| Compound | Space group | Method | Result |
|---|---|---|---|
| CrPd₆Cu₂ | C2/m, No. 12 | r2SCAN | PDOS(E_F) of chromium 3d orbitals per eV per atom of Cr 1.23; PDOS(E_F) of palladium 4d orbitals per eV per atom of Pd 0.93; PDOS(E_F) of copper 3d orbitals per eV per atom of Cu 0.23 |
| Hf₃Pd₄Sb₄ | Pm, No. 6 | r2SCAN | PDOS(E_F) of hafnium 5d orbitals per eV per atom of Hf 0.25; PDOS(E_F) of palladium 4d orbitals per eV per atom of Pd 0.071; PDOS(E_F) of antimony 5s orbitals per eV per atom of Sb 0.008; PDOS(E_F) of antimony 5p orbitals per eV per atom of Sb 0.084 |
| ZrPd5As | P4/mmm | r2SCAN | PDOS(E_F) of zirconium 4d orbitals per eV per atom of Zr 0.39; PDOS(E_F) of palladium 4d orbitals per eV per atom of Pd 0.22; PDOS(E_F) of arsenic 4s orbitals per eV per atom of As 0.12; PDOS(E_F) of arsenic 4p orbitals per eV per atom of As 0.52 |
| Ni₅SbTe₂ | I4/mmm, No. 139 | r²SCAN+rVV10 | PDOS(E_F) of nickel 3d orbitals per eV per atom of Ni 0.69; PDOS(E_F) of antimony 5s orbitals per eV per atom of Sb 0.028; PDOS(E_F) of antimony 5p orbitals per eV per atom of Sb 0.38; PDOS(E_F) of tellurium 5s orbitals per eV per atom of Te 0.008; PDOS(E_F) of tellurium 5p orbitals per eV per atom of Te 0.47 |
| Mg₄Pd₂InAl | P-6m2, No. 187 | r2SCAN | PDOS(E_F) of palladium 4d orbitals per eV per atom of Pd 0.12; PDOS(E_F) of indium 5s orbitals per eV per atom of In 0.052; PDOS(E_F) of indium 5p orbitals per eV per atom of In 0.69; PDOS(E_F) of aluminum 3p orbitals per eV per atom of Al 0.67 |
| Hf4Co3Cu | Pmm2 | r2SCAN | PDOS(E_F) of hafnium 5d orbitals per eV per atom of Hf 0.79; PDOS(E_F) of cobalt 3d orbitals per eV per atom of Co 0.40; PDOS(E_F) of copper 3d orbitals per eV per atom of Cu 0.075 |
| YbCmS₃ | Cmcm, No. 63 | r2SCAN | PDOS(E_F) of ytterbium 5d orbitals per eV per atom of Yb 0.019; PDOS(E_F) of ytterbium 4f orbitals per eV per atom of Yb 1.63; curium 6d projected DOS at the Fermi energy per eV per curium atom 0.016; curium 5f projected DOS at the Fermi energy per eV per curium atom 0.021; PDOS(E_F) of sulfur 3p orbitals per eV per atom of S 0.14 |
| MnRh₄Sn₂ | R-3m, No. 166 | r2SCAN | PDOS(E_F) of manganese 3d orbitals per eV per atom of Mn 0.24; PDOS(E_F) of rhodium 4d orbitals per eV per atom of Rh 0.41; PDOS(E_F) of tin 5s orbitals per eV per atom of Sn 0.038; PDOS(E_F) of tin 5p orbitals per eV per atom of Sn 0.17 |
| Cu₆Zn₈Ge | R-3, No. 148 | r2SCAN | PDOS(E_F) of copper 3d orbitals per eV per atom of Cu 0.068; PDOS(E_F) of zinc 3d orbitals per eV per atom of Zn 0.006; PDOS(E_F) of germanium 4s orbitals per eV per atom of Ge 0.051; PDOS(E_F) of germanium 4p orbitals per eV per atom of Ge 0.36 |
| TaNi2 | I4/mmm | r2SCAN | PDOS(E_F) of tantalum 5d orbitals per eV per atom of Ta 0.46; PDOS(E_F) of nickel 3d orbitals per eV per atom of Ni 0.23 |
| Y₅Al₂ | Ibam, No. 72 | r2SCAN | PDOS(E_F) of yttrium 4d orbitals per eV per atom of Y 0.91; PDOS(E_F) of aluminum 3p orbitals per eV per atom of Al 0.32 |
| Pd₆Ga₂B | Fm-3m, No. 225 | r2SCAN | PDOS(E_F) of palladium 4d orbitals per eV per atom of Pd 0.31; PDOS(E_F) of gallium 4s orbitals per eV per atom of Ga 0.029; PDOS(E_F) of gallium 4p orbitals per eV per atom of Ga 0.53; PDOS(E_F) of boron 2p orbitals per eV per atom of B 0.24 |
| Zr₃ZnN | Cmcm, No. 63 | r2SCAN | PDOS(E_F) of zirconium 4d orbitals per eV per atom of Zr 0.91; PDOS(E_F) of zinc 3d orbitals per eV per atom of Zn 0.028; PDOS(E_F) of nitrogen 2p orbitals per eV per atom of N 0.048 |
| Fe₃Pd₄Cu | I4/mmm, No. 139 | r2SCAN | PDOS(E_F) of iron 3d orbitals per eV per atom of Fe 0.92; PDOS(E_F) of palladium 4d orbitals per eV per atom of Pd 0.21; PDOS(E_F) of copper 3d orbitals per eV per atom of Cu 0.16 |
| ScWB2 | P2/c | r2SCAN | PDOS(E_F) of scandium 3d orbitals per eV per atom of Sc 0.37; PDOS(E_F) of tungsten 5d orbitals per eV per atom of W 0.62; PDOS(E_F) of boron 2p orbitals per eV per atom of B 0.078 |
| SrAgAl | Pnma, No. 62 | r2SCAN | PDOS(E_F) of strontium 4d orbitals per eV per atom of Sr 0.33; PDOS(E_F) of silver 4d orbitals per eV per atom of Ag 0.035; PDOS(E_F) of aluminum 3p orbitals per eV per atom of Al 0.49 |